Crystal; Symmetry; System; Method; Remark; Result
MgCa₂Se₃(100); Immm, No. 71; 8.1-Å-thick slab; DFT-LDA; -; EA 3.60 eV
In₃Rh₄Mg; I4/mmm, No. 139; -; r²SCAN; -; E_form -0.59 eV atom⁻¹
TlBeSbCl₆; P3, No. 143; freestanding sheet, layer count 2; rev-vdW-DF2; doubtful; EA 2.13 eV
zinc-blende mercuric selenide; -; Ti substitutional on Hg (Ti_Hg), 1 of 16 replaced; SevenNet-0 (machine-learned potential); -; energy of substitution -2.00 eV
SnKH; Ama2, No. 40; -; r²SCAN; -; E_form -0.25 eV atom⁻¹
chalcopyrite CuGaTe2; I-42d; As substituting for Ga, 1 in 8; HSE; doubtful: it includes the strain energy of another functional's geometry; energy of substitution 2.11 eV
HfAg3S4; P-43m; Sc substituting for Hf, 1 in 4; GGA-PBEsol; -; average DOS within approximately ±0.4 eV of the Fermi level 0.731 states/eV per atom
Al₂Ga₃As₂Sb₃; I4̄m2, No. 119; -; MACE-MPA-0 (machine-learned potential); -; lowest zone-center optical phonon frequency (negative if imaginary) 47.93 cm-1
InRbPo(001); Cmcm, No. 63; 5.5-Å-thick slab; r²SCAN; -; VBM depth below vacuum 3.52 eV
SrMo6S8; R-3; -; r²SCAN+SOC; -; average DOS within approximately ±0.4 eV of the Fermi level 0.495 states/eV per atom
MgAl2O4; I41/amd; -; HSE; -; "calculated width of the largest electronic gap close to EF 7.217 eV; calculated E_LUMO − E_HOMO 7.217 eV"
SbSe; P3̄m1, No. 164; Cl substitutional on Se (Cl_Se) (site 3 of 3), 1 of 24 replaced; r²SCAN+D3(BJ); -; "lattice parameter along the a axis 4.091 angstrom; lattice parameter c 23.15 angstrom; average distance from the impurity site to the 6 nearest atoms 3.056 angstrom; relative change in volume per atom 0.657 %"
In₆Au₁₂Pd; R3̄, No. 148; -; GGA-PBEsol; without LO-TO splitting; highest optical phonon frequency at Γ 176 cm-1
CdPb₂SeTe₂; P3m1, No. 156; S substitutional on Te (S_Te) (next to 6 Pb), 1 of 8 replaced; r²SCAN; -; "lattice parameter along the a axis 4.383 angstrom; lattice parameter c 10.90 angstrom; average distance from the impurity site to the 6 nearest atoms 3.094 angstrom; relative change in volume per atom -1.356 %"
BiRh₂PS₂; P2₁, No. 4; -; r²SCAN; -; calculated VBM–CBM gap 0.67 eV
GaZn₈Mg₃; Cm, No. 8; neutral Mg monovacancy (V_Mg) (next to 4 Mg and 12 Zn), 36-atom host supercell; GGA-PBEsol; -; average DOS within approximately ±0.4 eV of the Fermi level 0.294 states/eV per atom